Computed values

## chalcopyrite NaPN2 (I-42d), (110) surface
r²SCAN results
ionization energy: 5.40 eV

## lithium metatitanate (Li2TiO3) (C2/m, no. 12), (10-1) face
r²SCAN results
ionization energy: 6.25 eV

## BaY2O4 (Pnma), (001) surface
r²SCAN results
ionization energy: 4.89 eV

## P4S3 (Pnma), (101) surface
r²SCAN+rVV10 results
ionization energy: 6.19 eV

## CuGa2AsSe2 (I-4m2, no. 119), (001) face
r²SCAN+rVV10 results
ionization energy: 4.90 eV

## Ge3As2P (C2/m, no. 12), (20-1) face
r²SCAN+rVV10 results
ionization energy: 5.21 eV

## n = 2 Ruddlesden–Popper Sr3Ti2O7, (001) face
r²SCAN+U results
ionization energy: 4.04 eV

## KGaTe2 (I-42d, no. 122), (110) face
r²SCAN+rVV10 results
ionization energy: 4.93 eV

## Mg2Ta2O7 (C2/m, no. 12), (010) face
r²SCAN results
ionization energy: 7.39 eV

## CsCuHfSe3 (Cmcm), (010) surface
r²SCAN results
ionization energy: 1.45 eV

## NiHfF6 (Fm-3m, no. 225), (01-12) face
r²SCAN results
ionization energy: 8.11 eV

## calcium oxide (CaO) (P63/mmc, no. 194), (0001) face
r²SCAN+rVV10 results
ionization energy: 4.58 eV

## Cd4TeSe2S (I-42m), (102) surface
r²SCAN+rVV10 results
ionization energy: 5.87 eV

## monoclinic ScOF (P21/c), (100) surface
r²SCAN results
ionization energy: 7.67 eV

## scheelite-type CaZnF4, (001) face
r²SCAN results
ionization energy: 8.61 eV

## Cd3BeTe4 (I-42m, no. 121), (102) face
r²SCAN results
ionization energy: 5.54 eV